Task: estimate the r2SCAN+rVV10 result for tetragonal LaY3Mn4Si4 in P4mm, No. 99.
Answer: formation energy per atom -0.66 eV/atom

Q: What does r2SCAN give for TaMo4 in I4/m?
A: The mean atomic volume is 16.0 Å³ per atom.

Q: What does HSE06 give for cubic K2Pb2O3 in I213, No. 199?
A: The calculated minimum direct energy gap is 2.45 eV and the calculated Eg^SOC is 1.75 eV.

Task: estimate the G0W0@r2SCAN result for trigonal TlTi3S6 in P-3m1, No. 164.
Answer: hot-electron lifetime at 2 eV (G0W0) 1.98 fs, hot-electron inelastic mean free path at 2 eV calculated with G0W0 0.3 nm, hot-electron inelastic mean free path at 5 eV calculated with G0W0 0.5 nm, G0W0 quasiparticle lifetime of holes 2 eV below the Fermi level 7.1 fs and inelastic mean free path (IMFP) of 2 eV holes from G₀W₀ 2.6 nm

Task: estimate the r2SCAN+rVV10 result for MgCdTe2 in P-4m2.
Answer: modulus of rigidity 13 GPa and Young's modulus E 36 GPa

Q: What does r2SCAN+U give for BaMn2O4 in P21/m?
A: The compression modulus is 99 GPa.

Task: estimate the r2SCAN result for the (041) surface of BaCd4Ge2 in Cmmm.
Answer: surface energy γ 0.53 J m-2

Q: What does r2SCAN give for LaIrGe2 in Cmcm?
A: The magnetic moment per atom is 0.00 Bohr magnetons per atom.

Q: What does r2SCAN give for cubic MnCu3 in Pm-3m, No. 221?
A: The max. atomic moment is 3.94 μ_B, the spontaneous magnetization is 0.00 T, the absolute value of the spin polarization at EF is 0.00 % and the energy by which FM order is favored over the best competing order is -58 meV per magnetic atom.

Task: estimate the r2SCAN+rVV10 result for the (010) surface of orthorhombic ScGaS3 in Cmc21, No. 36.
Answer: ionisation energy 6.70 eV

Task: estimate the r2SCAN result for cubic LiBa2RuO6 in Fm-3m, No. 225.
Answer: max. atomic moment 0.55 μ_B, spontaneous magnetization 0.09 T, absolute value of the spin polarization at EF 96 % and energy by which FM order is favored over the best competing order 16 meV per magnetic atom

Q: What does r2SCAN with the coupling to phonons give for orthorhombic Sr2Mg5Ag5 in Pmmm, No. 47?
A: The Sommerfeld constant from r2SCAN with any spin-orbit coupling correction included is 17.19 mJ/(mol K²).